## Na4HgP2 [R-3m, #166]
MS2 results
remark: doubtful: it includes the strain energy of another functional's geometry
formation energy: -0.40 eV per atom

## AgHgInTe3 [Cm, #8]
MACE-MPA-0 (machine-learned potential) results
bulk modulus: 35 GPa

## Cs3MoO3H3 [R3, #146], -1% uniaxial strain along [1-100]
WC results
mean electron effective mass: 1.06 electron masses

## CoAu3 [Pm-3m, #221]
r²SCAN results
remark: not the ground state
bulk modulus: 153 GPa

## SrLaVO4 [Fmm2, #42]
SevenNet-0 (machine-learned potential) results
volume: 14.0 Å³ per atom

## WSiC2 [R3m, #160], +0.8% uniaxial strain along [1-100]
r²SCAN+rVV10 results
density of states within about 0.2 eV of the Fermi level: 0.390 states/eV per atom
mean Fermi velocity: 3.495 10⁵ m/s

## Ca2TiO4 [I4/mmm, #139]
HLE17 results
calculated smallest direct gap: 2.288 eV

## Sc2Se3 [Fddd], -1.5% uniaxial strain along [001]
r²SCAN results
longest distance from Se to its first shell of neighbours: 2.727 Å
mean transverse strain: 0.345 %

## ordered CdSe0.8Te0.2 [R3m, #160]
r²SCAN results
formation energy: -0.70 eV per atom

## NiAuAgIn2 [P3m1], -3% uniaxial strain along [11-20]
r²SCAN results
density of states within about 0.2 eV of the Fermi level: 0.450 states/eV per atom
energy relative to the unstrained cell: 1.231 meV/atom
uniaxial stress, positive in tension: -0.475 GPa

## GeC [P6_3/mmc, #194], -3.6% uniaxial strain along [0001], other dimensions held
HSEsol results
calculated band gap: 0.69 eV

## CaAgSn2 [P4/nmm]
r²SCAN results
remark: without LO-TO splitting
highest zone-center phonon frequency: 194 cm⁻¹